Fe<sub>9</sub>AlGa<sub>2</sub> in P-3m1; HSE06; theoretical band gap: 0.00 eV
YScInN3 in P4/nmm, (100) surface, 6.6 Å film; HSE06; theoretical band gap: 1.50 eV
Ni<sub>2</sub>In<sub>3</sub>(11-20) slab in P-3m1, 4.4 Å thick film; PBEsol; theoretical band gap: 0.00 eV
Ti<sub>4</sub>Mo in I4/m; HSEsol; theoretical band gap: 0.00 eV
La<sub>2</sub>SnO(001) slab in P4/nmm, 9.2 Å thick film; r2SCAN+D3(BJ); theoretical band gap: 0.00 eV
SrRh<sub>2</sub>SiGe(110) slab in P4/nmm, 6.3 Å thick film; r2SCAN+SOC; theoretical band gap: 0.00 eV
AlSbO<sub>4</sub> in Pnc2; WC; theoretical band gap: 1.86 eV
HgSb2 in I41/amd, (110) surface, 4.1 Å film; r2SCAN+SOC; theoretical band gap: 0.84 eV
HfTiSnS6 (hafnium titanium tin sulfide) in Cm, no. 8; r2SCAN+rVV10; theoretical band gap: 0.74 eV
PtPd<sub>2</sub>Ge<sub>4</sub>(11-20) slab in R-3m, 3.9 Å thick film; HSE06; theoretical band gap: 0.00 eV
HfTiB<sub>4</sub>(100) slab in I-4m2, 6.4 Å thick film; HSE06; theoretical band gap: 0.00 eV
Pd<sub>2</sub>Se<sub>3</sub>S in P-3m1; rVV10; theoretical band gap: 0.00 eV